DFT results

## otherwise clean Ge(001)-2×1, reaction In(CH3)2* → InCH3* + CH3* (decomposition of an adsorbed fragment; the group's CH3 moves to a surface Ge atom that is three or more bonds from its site, and its In atom bonds to a surface Ge atom that is two bonds from its site) at the two atoms of one dimer (Ge-In(CH3)2 and Ge-CH3), 2.56 nm² cell
r2SCAN+rVV10 results
remark: the reference surface relaxed to a lower form
d_C-Ge (new bond, final state): 1.98 angstrom
d_In-Ge (new bond, final state): 2.76 angstrom